Computed values

Task: estimate the PBEsol+D3(BJ) result for Al₄Se₃S in P3m1, no. 156 (biaxially strained by +0.8% in the (0001) plane).
Answer: strain energy 1.108 meV atom⁻¹ and ⟨σ∥⟩ (tension positive) 0.940 GPa

Q: What does PBE+D3(BJ) give for In₃PSb₂ in I4̄m2, no. 119 (biaxially strained by +1% in the (001) plane)?
A: The strain energy is 1.213 meV atom⁻¹ and the ⟨σ∥⟩ (tension positive) is 0.611 GPa.

Q: What does MACE-MPA-0 (machine-learned potential) give for BaCoFeAs₂ in I4̄m2, no. 119 (biaxially strained by +2% in the (001) plane)?
A: The strain energy is 3.563 meV atom⁻¹ and the ⟨σ∥⟩ (tension positive) is 1.446 GPa.

Q: What does PET-OMAD-S (machine-learned potential) give for rutile GeO₂ in P4₂/mnm, no. 136 (uniaxial [001] strain of +0.75%)?
A: The strain energy is 0.676 meV atom⁻¹ and the tension-positive uniaxial stress is 3.051 GPa.

Task: estimate the PET-OMat-S+D3(BJ) (machine-learned potential) result for LaScAl₂O₆ in Imm2, no. 44 (biaxially strained by +1.5% in the (010) plane).
Answer: strain energy 5.139 meV atom⁻¹ and ⟨σ∥⟩ (tension positive) 5.241 GPa

Q: What does PET-OMAD-S (machine-learned potential) give for AlInN₂ in R3m, no. 160 (under biaxial strain of +2% in the (0001) plane, other dimensions fixed)?
A: The strain energy is 11.27 meV atom⁻¹ and the ⟨σ∥⟩ (tension positive) is 6.724 GPa.

Task: estimate the PBE+D3(BJ) result for W2S3Se in Cm (-1.5% uniaxial strain along [010], other dimensions held).
Answer: strain energy 3.364 meV atom⁻¹ and tension-positive uniaxial stress -3.838 GPa

Task: estimate the SevenNet-0+D3(BJ) (machine-learned potential) result for BiSb₃Te₆ in R3m, no. 160 (biaxially strained by +1% in the (0001) plane).
Answer: strain energy 0.883 meV atom⁻¹ and ⟨σ∥⟩ (tension positive) 0.428 GPa

Q: What does rigid-ion Morse (force field) give for monoclinic ZrO2 in P21/c (-1% uniaxial strain along [001])?
A: The strain energy is 0.655 meV atom⁻¹ and the tension-positive uniaxial stress is -1.894 GPa.

Task: estimate the PBEsol result for a two-dimensional structure of As₂Se₃ (+1.6% uniaxial strain along the shortest lattice vector, other dimensions fixed).
Answer: strain energy 0.502 meV atom⁻¹ and uniaxial membrane stress (negative in compression) 0.195 N/m

Q: What does PET-MAD-S 1.6 (machine-learned potential) give for ZrTiO4 in Pmn21 (-2% biaxial strain in the (001) plane)?
A: The strain energy is 0.945 meV atom⁻¹ and the ⟨σ∥⟩ (tension positive) is -0.181 GPa.

Q: What does PBE give for InAl₂N₃ in Cm, no. 8 (under biaxial strain of +1.6% in the (100) plane, other dimensions fixed)?
A: The strain energy is 7.106 meV atom⁻¹ and the ⟨σ∥⟩ (tension positive) is 5.801 GPa.

Task: estimate the rigid-ion Morse (force field) result for 3R-ScCuO₂ (under +0.75% shear between [112̄0] and [11̄00]).
Answer: strain energy 0.176 meV atom⁻¹ and shear stress component 0.590 GPa

Task: estimate the GFN1-xTB (tight binding) result for Ga3AlO6 in R3 (+1.5% uniaxial strain along [0001]).
Answer: strain energy 1.313 meV atom⁻¹ and tension-positive uniaxial stress 2.711 GPa

Q: What does Stillinger-Weber (force field) give for CdHgSSe in R3m (-1% uniaxial strain along [0001])?
A: The strain energy is 0.677 meV atom⁻¹ and the tension-positive uniaxial stress is -0.820 GPa.

Task: estimate the PET-OMat-S (machine-learned potential) result for Ti₂Te₃ in P3̄1c, no. 163 (uniaxial [0001] strain of +1.6%).
Answer: strain energy 0.898 meV atom⁻¹ and tension-positive uniaxial stress 0.726 GPa